## Ba2CaCuSb2F14 (C2/c)
r2SCAN+U results
Ca quadrupolar coupling magnitude: 2.30 MHz
frequency of the uppermost Ca NQR line: 0.467 MHz
principal EFG component V_zz at the Cu site: -16.7 ×10²¹ V/m²
asymmetry parameter η of the Cu EFG tensor: 0.11
Cu quadrupolar coupling magnitude: 88.9 MHz
frequency of the uppermost Cu NQR line: 44.5 MHz

## V3FeRu4 (R-3m, rhombohedral)
r2SCAN results
λ at the reflectance dip: 600 nm
reflectance R(λ_dip): 60 %

## Y5Sn13 (Immm)
r2SCAN results
ε_2^inter(0.5 eV): 108
ε_2^inter(0.75 eV): 72
ε_2^inter(1 eV): 50
ε_2^inter(1.25 eV): 39
ε_2^inter(1.5 eV): 34
ε_2^inter(2 eV): 23

## C10H9Cl2N3Zn (P-1, triclinic)
r2SCAN+rVV10 results
conduction-band density-of-states effective mass: 7.0 m_e
effective conduction band density of states (300 K): 4.7e+20 per cm³
ΔE to next CB: 0.01 eV
effective mass (holes): 7.9 m_e
hole density-of-states effective mass: 7.3 m_e
hole effective density of states (Nv) at 300 K: 5e+20 per cm³

## CuZnIrO4 (Imma, orthorhombic)
r2SCAN results
formation energy from the elements: -1.0 eV atom⁻¹

## Nb2RuIr5 (Pbam, orthorhombic)
r2SCAN results
absorptive part ε_2 of the interband dielectric function averaged from 800 to 2500 nm: 36

## Mg4ZnO4(OH)2 (P-3m1, trigonal)
r2SCAN+rVV10 results
H quadrupolar coupling magnitude: 0.319 MHz
frequency of the uppermost H NQR line: 0.239 MHz

## K3ZnIn3Br8 (R-3m, rhombohedral)
r2SCAN+rVV10 results
principal EFG component V_zz at the K site: 1.32 ×10²¹ V/m²
asymmetry parameter η of the K EFG tensor: 0.53
K quadrupolar coupling magnitude: 1.93 MHz
frequency of the uppermost K NQR line: 1.01 MHz
principal EFG component V_zz at the Zn site: -0.121 ×10²¹ V/m²
asymmetry parameter η of the Zn EFG tensor: 0.00

## Nb5Pd4Si4 (I4/m, tetragonal)
r2SCAN results
absorptive part ε_2 of the interband dielectric function averaged from 800 to 2500 nm: 44

## KFe(CO3)(PO4) (P2_1, monoclinic)
r2SCAN+U results
average spin moment m_s per Fe site including the moments it induces: 4 Bohr magnetons

## Hf3IrCu2 (P-3m1, trigonal)
r2SCAN results
average net Bader charge per Hf atom: 1.51 e
average net Bader charge per Ir atom: -2.53 e
average net Bader charge per Cu atom: -1.00 e

## YZn3P3 (P63/mmc)
HSE06 results
calculated band gap E_g: 0.8 eV